DFT results

formula; symmetry; theory; total magnetic moment per atom [Bohr magnetons per atom]
Li6TiW(O2)8; C2/m; r²SCAN; 0.07
WMo7Re; C2/m; r²SCAN; 0.00
Ir2Te3S; P6_3mc; r2SCAN+rVV10; 0.00
BaGeC; Immm; r²SCAN; 0.00
Nb5Se4; I4/m; r²SCAN; 0.00
Sr6Bi2Mg2Te5; R-3m; r2SCAN+rVV10; 0.00
BaSr3Ga2Nb2O12; P4/nmm; r²SCAN; 0.00
KSc21B24Sb6N6; P-62m; r²SCAN; 0.00